Calculated properties

According to LAK, B2 MgSc (Pm-3m) has a mean density of states in a window of roughly ±0.4 eV centred on EF of 0.912 states/eV per atom.
At the vdW-DF level, La2 O9 Ti3 Y1 (P3̄m1, no. 164) (at 8 GPa) shows a mean density of states in a window of roughly ±0.4 eV centred on EF of 0.411 states/eV per atom.